Computed values

Tl2NpPuS4 (No. 10) by r²SCAN+rVV10 -> b-axis hole effective mass 0.39 m0, hole effective mass along [100] 3.7 m0